Computed values

formula & system & method & remark & frequency of resonant phonon scattering [THz] \\
\hline
3C-silicon carbide & oxygen substitutional on carbon (OC), charge +2 & PBEsol (partly with r²SCAN force constants) + T-matrix & not checked against measurements; the defect's scattering is probably a little low; a weak resonance can come from the cell's size & 6.3 \\